Computed values

trigonal NaU(SO4)2·H2O (P3_221) / r2SCAN+U (remark: has imaginary modes) / phonon ω_min (imaginary modes negative) -155 cm⁻¹ / frequency of the highest phonon mode 3782 cm⁻¹ / maximum ωLO(Γ) 3782 cm⁻¹
trigonal Cu6La6O17 (P312), at 300 K / r²SCAN / median heat-carrier MFP 41 nm / median group speed of heat-conducting phonon modes 2.7 km s⁻¹ / median relaxation time of heat-carrying phonons 13 ps
monoclinic ordered Bi2Se2.5S0.5 (C2/m), hole-type charge carriers / HSE06 + SOC / maximum power factor divided by relaxation time at 300 K 16 ×10¹⁰ W/(m K² s) / maximum power factor divided by relaxation time at 600 K 28 ×10¹⁰ W/(m K² s) / maximum power factor divided by relaxation time at 900 K 33 ×10¹⁰ W/(m K² s)
orthorhombic ScCuBaS3 (Cmcm), hole-type charge carriers / HSE06 + SOC / Seebeck coefficient S at T = 900 K and doping concentration 1e+18 cm⁻³ 675 μV/K / Seebeck coefficient S at T = 900 K and doping concentration 1e+19 cm⁻³ 477 μV/K / Seebeck coefficient S at T = 900 K and doping concentration 1e+20 cm⁻³ 287 μV/K / Seebeck coefficient S at T = 900 K and doping concentration 1e+21 cm⁻³ 125 μV/K
rhombohedral MoTeSe (R3m) / r2SCAN+rVV10 and r2SCAN / most intense Raman peak 205 cm⁻¹ / integrated intensity of the strongest Raman line as a percentage of the total 84 / scattering efficiency of the most intense Raman band 8400 ×10⁻⁹ per cm per sr / sum of the scattering efficiencies of all Raman lines 10000 ×10⁻⁹ per cm per sr / average high-frequency dielectric constant ε∞ 14.61
rhombohedral ScMg2BiO6 (R3) / r²SCAN / highest longitudinal piezoelectric constant e 0.48 C/m² / maximum longitudinal piezoelectric strain constant 1.4 pC/N / maximum shear piezoelectric coefficient d 2.7 pC/N / magnitude of dh 2.9 pC/N / highest longitudinal piezoelectric coefficient g 10.4 mV m/N / maximum piezoelectric coupling k² for the thickness mode 0.7 %
tetragonal ditantalum silicide (Ta2Si) (I4/mcm) / PBEsol + SOC / phonon energy ħω below which 50% of the resistivity ρ(77 K) arises 14 meV
Sr2CuRhO6 (I4/m), at 300 K / r²SCAN / 100 × F_cubic/F_harmonic at classical thermal displacements 19 / percentage contribution of four-phonon processes to the scattering of heat-carrying phonons 12 / percentage contribution of tunneling to thermal conductivity 19